First-principles data

According to RPBE ΔSCF on r2SCAN+rVV10 geometries, a surface Ru atom (bonded to 6 Al and 4 Ru, and to N of the adsorbate; 0.2 Å above the adsorbate-free surface's top heavy atom) beside intact adsorbed tBuNH2 on clean RuAl(110) surface (1.00 nm⁻² coverage) (remark: its lab check passed, but had no case like this; its calibration, in a metal, may not carry over) has a core-level Ru 3d5/2 binding energy (from the Fermi level, calibrated to one measured line) of 278.88 eV.
At the DD-PBE0 on HSE06 geometries level, Cr on Si's site in 4H-SiC [P63mc] (4H polytype, charge -2, spin 2, on the quasi-cubic site of Si, about C3v symmetry, nucleus: Si with 4 C at 1.83 to 1.92 Å, 3.09 Å from the atom with the most spin, mean of 3 alike) (remark: the isotropic part lacks core polarization) shows an isotropic ²⁹Si hyperfine coupling a of -9.46 MHz and an axial ²⁹Si hyperfine coupling b (A∥ = a + 2b) of -0.40 MHz.
According to ωB97M-V//ωB97X-D3(BJ), the gas-phase dissociative ionization e⁻ + MoCpCl(CO)2 → MoCl(CO)2 + Cp⁺ + 2 e⁻ (remark: not checked against measurements; a ground state's spin is unsure) has a thermochemical threshold energy at 0 K of 12.29 eV.
At the rev-vdW-DF2 level, PF2 adsorbed on Si-terminated CoSi2(111) shows a net Bader charge on the adsorbate of -0.46 e, a work function change on adsorption (one adsorbate per 1.12 nm²) of -0.01 eV and a highest harmonic wavenumber of the adsorbate of 807 cm-1.
At the ωB97M-V/SMD//B3LYP-D4 level, the reaction intermediate for cleavage of the In–N bond in In(OH)2(H2O)-NH2 (InN cluster model) by HCl in aqueous solution (3 further explicit waters, etchant at 1 mol/L, its parts already together, a path on which the metal first binds the new group; at this point: with the bond whole and a new group other than water on the metal) shows a In-N Wiberg bond order (bond to the leaving group) of 0.34, an intrinsic atomic orbital charge on the central In of 1.46 e, an intrinsic atomic orbital charge on the leaving N of -0.81 e and a In-Cl Wiberg bond order (new bond) of 0.69.
At the ωB97M-V//r2SCAN+rVV10 with a CCSD(T) cluster correction level, the reaction O-H* + (O)2Si(SiCl3)Cl* → (O)3Si(SiCl3)* + HCl (later ligand exchange; following O-H* + Si2Cl6 → O-Si(SiCl3)Cl2* + HCl and then O-H* + O-Si(SiCl3)Cl2* → (O)2Si(SiCl3)Cl* + HCl; the grafted Si is bonded to two O of the surface; SiCl3 = trichlorosilyl) on amorphous SiO2 with 4.1 OH/nm² (1.45 nm² supercell) (remark: r2SCAN+rVV10 missed its lab check on barriers; may be largely strain; one patch of a glass that a learned potential made) shows an activation barrier of 2.92 eV and a reverse barrier (from the adsorbed products) of 1.14 eV.
At the optB88-vdW//r2SCAN+rVV10 level, bis(ethylcyclopentadienyl)ruthenium adsorbed on a full inhibitor layer of trimethoxy(propyl)silane (bound by Si(nPr)(OMe)3 + H* → SiC5H13O2* + CH4O; 2.5 per nm²) on amorphous HfO2 with 6.7 OH/nm² (surface cell area 1.19 nm²) (remark: not checked against measurements; one patch of a glass that a learned potential made) shows a molecular adsorption energy (negative if bound) of -0.96 eV.
According to r2SCAN on HSE06 geometries, a Mg dopant on an Al site in alpha-aluminium oxide [R-3c, #167] (charge +1, spin 1, about C1 symmetry, nucleus: O with 4 Al at 1.88 to 2.04 Å, 6.87 Å from the atom with the most spin) (remark: in a test radical the isotropic part was over 25% off the all-electron value) has an isotropic ¹⁷O hyperfine coupling a of -14.9 MHz and an axial ¹⁷O hyperfine coupling b (A∥ = a + 2b) of -16.1 MHz.
At the GGA-PBEsol level, zinc-blende-type Ga0.75Sc0.25N alloyed with B at a cation fraction of 12.5% (0 GPa, Ga30Sc12B6N48 quasirandom supercell, single configuration) (remark: not checked against measurements) shows an energy relative to the wurtzite phase of 33.9 meV per formula unit.
At the r2SCAN-D4//ωB97X-D3(BJ) level, the gas-phase dissociative electron attachment e⁻ + MoO2ClI → MoO2I⁻ + Cl (remark: not checked against measurements) shows a thermochemical threshold energy at 0 K of 1.86 eV.
According to HSE, a near-interface C dangling bond backed by three Si, SiO2 on the polar faces of 4H-SiC, model 3 (0.7 Å into the 4H-SiC from interface 2, the C face, (000-1), of 4H-SiC against SiO2, total charge 0, reaction: C• + H2 → C-H + H) (remark: one path at one site in one model; this method missed its lab check) has a forward barrier of 0.29 eV, a reverse barrier of 0.24 eV and a reaction energy (final less initial state) of 0.04 eV.
At the rev-vdW-DF2 on r2SCAN+rVV10 geometries level, 1T-PtSe2 monolayer, free-standing, with one top-side Se point vacancy and one K atom (remark: not checked against measurements; may not be converged) shows a barrier to pass through the sheet from where it lands (from above) of 3.90 eV and a barrier to pass through the sheet from where it lands (from below) of 3.51 eV.
At the r2SCAN with HSE06 band edges level, a Gd dopant on an Y site in rhombohedral yttrium oxide fluoride (remark: the carriers may be the host's own; a charge may not be stable; a further charge may be stable) shows a lowest stable charge of -2 e.
At the RPBE level, a Ni dopant on an Al site in Ru2Al3 [I4/mmm, #139] (Wyckoff position 4e (Al)) (remark: it's magnetic in only some functionals) shows a local magnetic moment of the Ni defect atom along the cell's of 0.00 μB.
At the LAK on r2SCAN geometries level, an O atom (bonded to 2 In and 2 Ga; 3.98 Å from the defect) at interstitial H (charge -1; as H on metal; nearest metals Ga at 1.8 Å, In at 1.9 Å, In at 2.7 Å, Ga at 2.9 Å and Ga at 3.4 Å) in a-In-Ga-O (cation ratio In:Ga = 1:2) (remark: such values missed their lab check; a learned potential made the glass; usually not the lowest form at this charge) shows a quadrupole coupling C_Q of ¹⁷O of 1.68 MHz.
According to RPBE//rev-vdW-DF2, SiH2Br(ads) → SiH2(ads) + Br(ads) on the Mo(110) surface (remark: not checked against measurements) has a reaction energy (each species adsorbed separately) of -0.93 eV.
At the GGA-PBEsol level, polar o-ZrO2 with 3.12% of the cations replaced by Sr and 1.56% of the O sites left vacant as compensation ((111) layer under equibiaxial strain of +1%, one Zr31SrO63 special quasi-random cell, domain-wall-free switching through Pbcm with oxygen displaced across the cation layers) (remark: the same calculation in r2SCAN+rVV10 missed its lab check; real films switch at far lower fields) shows an intrinsic coercive field from the path's steepest slope (forward) of 16.4 MV/cm and an intrinsic coercive field from the path's steepest slope (backward) of 14.9 MV/cm.
According to scalar-relativistic r2SCAN, the He–Mo pair (neutral atoms, isolated) (lowest of the calculated electronic states) has a highest occupied orbital energy (1.3 Å apart) of -2.83 eV, a highest occupied orbital energy (1.4 Å apart) of -3.04 eV, a highest occupied orbital energy (1.5 Å apart) of -3.18 eV, a highest occupied orbital energy (1.6 Å apart) of -3.33 eV, a highest occupied orbital energy (1.8 Å apart) of -3.65 eV and a highest occupied orbital energy (2 Å apart) of -3.95 eV.
According to rev-vdW-DF2//r2SCAN+rVV10, the etch reaction SrF2(s) + H(Me2amd)(g) → SrF(Me2amd)(g) + HF(g) (Me2amd = N,N'-dimethylacetamidinate) of crystalline SrF2 [Fm-3m] (remark: only r2SCAN+rVV10 has a lab check's verdict) has an overall reaction energy per atom removed of 4.61 eV.
According to rev-vdW-DF2, MoI adsorbed on Mo/N-terminated β-Mo2N(001) has a shortest bond from adsorbate Mo to surface N of 2.02 Å, a shortest bond from adsorbate Mo to surface Mo of 2.22 Å, a shortest bond from adsorbate I to surface Mo of 2.97 Å and a Mo-I bond length within the adsorbate of 2.87 Å.
According to PBE0-D3(BJ)/SMD//B3LYP-D4, Si–O bond cleavage in Si(OSiH3)F2-OSiH3 (SiO2 cluster model) by HF2⁻ and NH4⁺ in aqueous solution (associative reaction path, 1 M etchant as a preformed complex, 3 added explicit waters) (remark: this method missed its lab check) has a Gibbs energy of the product complex relative to the separated reactants (25 °C) of 1.2 kJ/mol.
At the r2SCAN+rVV10 level, Cl2 adsorbed on bare Ge(100), with buckled dimers (p(2×2)) (coverage 0.78 per nm², reacted: split into 2 × Cl (on Ge), 1 Cl-Cl bond opened) shows a net Bader charge on the adsorbate's original atoms of -1.12 e and a vacuum level shift on adsorption of 0.51 eV.
At the ωB97X-D3(BJ) level, gaseous SbMe3 (name: trimethylantimony) shows a Hirshfeld charge on the Sb atom of 0.27 e and a Hirshfeld charge on each methyl ligand of -0.09 e.
At the HSE06 ΔSCF on r2SCAN geometries level, a Ga atom (neighbours O at 1.92, 1.97, 2.00, 2.02 and 2.06 Å; H at 1.72 Å; nearest metal Ga at 2.96 Å; 1.72 Å from the defect) at interstitial H (charge -1; as H on metal; nearest metals Ga at 1.7 Å, Zn at 1.8 Å, Ga at 2.5 Å, In at 2.9 Å and In at 3.2 Å) in InGaZnO4 (amorphous, quench rate = 3 K/ps) (remark: not checked against measurements; a learned potential made the glass; usually not the lowest form at this charge; without the cell's charged background, about 0.2 eV higher per unit of positive charge) shows a core-level Ga 2p binding-energy shift (relative to its element's mean in the defect-free film) of -0.44 eV.